Computed values

PBE0-D3(BJ)//ωB97X-D3(BJ) run on gaseous TiCpH3, name: (cyclopentadienyl)trihydridotitanium (remark: not checked against measurements) finished: ionisation energy (vertical) = 9.61 eV, adiabatic ionization energy (AIE) including structural rearrangement of the cation = 6.57 eV, E(neutral) − E(anion) with both at the neutral equilibrium geometry = 0.72 eV, EA_ad = 1.17 eV, VDE of the anion = 1.42 eV
B2GP-PLYP-D3(BJ)//ωB97X-D3(BJ) run on gaseous AlOF, name: fluorooxoaluminium (remark: not checked against measurements) finished: ionisation energy (vertical) = 10.61 eV, adiabatic ionisation potential (AIP) = 10.36 eV, E(neutral) − E(anion) with both at the neutral equilibrium geometry = 1.04 eV, EA_ad = 1.54 eV, VDE of the anion = 2.20 eV
PBE0-D3(BJ)//ωB97X-D3(BJ) run on gaseous RuO2(OH), name: hydroxodioxoruthenium (remark: not checked against measurements; the double hybrid and the other functionals disagree) finished: ionisation energy (vertical) = 10.29 eV
ωB97M-V//ωB97X-D3(BJ) run on gaseous AlH2(PH3), name: dihydrido(phosphine)aluminium (remark: not checked against measurements) finished: ionisation energy (vertical) = 6.53 eV, adiabatic ionisation potential (AIP) = 5.79 eV, E(neutral) − E(anion) with both at the neutral equilibrium geometry = 0.46 eV, EA_ad = 0.89 eV, VDE of the anion = 1.19 eV
ωB97M-V//ωB97X-D3(BJ) run on gaseous MgCp2, name: bis(cyclopentadienyl)magnesium (remark: not checked against measurements) finished: ionisation energy (vertical) = 8.25 eV, adiabatic ionisation potential (AIP) = 8.00 eV
B2GP-PLYP-D3(BJ)//ωB97X-D3(BJ) run on gaseous In(OAc)3, name: tris(acetato)indium (remark: not checked against measurements) finished: ionisation energy (vertical) = 10.83 eV, adiabatic ionization energy (AIE) including structural rearrangement of the cation = 9.68 eV, EA_ad = 0.90 eV, VDE of the anion = 3.01 eV
B2GP-PLYP-D3(BJ)//ωB97X-D3(BJ) run on gaseous Sn(NMe2)4, name: tetrakis(dimethylamido)tin (TDMASn) (remark: not checked against measurements) finished: ionisation energy (vertical) = 7.44 eV, adiabatic ionisation potential (AIP) = 7.04 eV, EA_ad = 0.25 eV, VDE of the anion = 1.43 eV
CCSD(T)//ωB97X-D3(BJ) run on gaseous InCl(NH2)2, name: diamidochloroindium (remark: not checked against measurements) finished: ionisation energy (vertical) = 9.63 eV, adiabatic ionisation potential (AIP) = 8.97 eV, E(neutral) − E(anion) with both at the neutral equilibrium geometry = 0.23 eV, EA_ad = 1.10 eV, VDE of the anion = 2.20 eV